First-principles data

PET-OMAD-S (machine-learned potential) run on L12 Au3Cu, uniaxial strain ∥ [111]: -4.5% finished: E_strain = 12.20 meV per atom, axial stress under uniaxial loading (tensile positive) = -5.579 GPa